Calculations on the rubidium indium iodide RbIn₄I₅ [No. 87] ((001) plane strained biaxially by +1.5%) with HSE06 yield a calculated band gap of 2.50 eV.

With PBEsol, we obtain for paraelectric Al₂BaO₄ a lowest optical phonon at the zone centre (negative if imaginary) of 39.70 cm⁻¹.

With HSE06, we obtain for the copper mercury gallium selenide CuHg₂GaSe₄ [No. 82] a calculated band gap of 0.44 eV.

Calculations on Se₂TeZn₃ [No. 156] with PBEsol+D3 yield a formation energy of -0.41 eV/atom.

With TM, we obtain for the lead copper oxide PbCu₂O₂ [No. 141] a hole mass (harmonic mean over directions) of 0.891 m_e.

With EAM (force field), we obtain for the Mo-Ta-W compound MoTaW₄ [No. 65] a volume of 16.1 Å³/atom.

With HISS, we obtain for AsIn₆P₂Sb₃ [No. 156] a calculated smallest direct gap of 0.272 eV.

Calculations on Br₄Fr₂ILi₃ [No. 8] with PBEsol yield a formation energy of -1.68 eV/atom.

Calculations on CrCdInF6 [P312] (on the lattice of MoCdInF6) with r2SCAN yield a mean distance to the nearest neighbour of 2.072 Å and a mean distance from the Cr site to its 6 nearest neighbours of 1.936 Å.

Calculations on the Ti-W compound Ti₂W₃ [No. 166] ((0001) plane strained biaxially by +3%) with SG4 yield a lowest optical phonon at the zone centre (negative if imaginary) of 138.1 cm⁻¹.

With PBEsol, we obtain for the rubidium indium oxide RbInO₂ [No. 166] (at the lattice parameters of KInO₂) (remark: without LO-TO splitting) a highest zone-center phonon frequency of 495 cm-1.

Calculations on C₂NNbTa₂ [No. 8] with SevenNet-l3i5 (machine-learned potential) yield a bulk modulus of 297 GPa.

With r2SCAN, we obtain for the Ti-Cr-Ru-Ir compound TiCrRu₂Ir₄ [No. 123] a formation energy of -0.35 eV/atom.

With SOGGA, we obtain for ordered HgS₀.₇₅Se₀.₂₅ [No. 31] a formation energy of -0.17 eV/atom.

Calculations on ordered AlAs₀.₂Sb₀.₈ [No. 44] with HSEsol yield a calculated band gap of 1.52 eV.

Calculations on ordered CaZn₀.₇₅Hg₀.₂₅As [No. 1] with PBE0 yield a calculated band gap of 1.53 eV.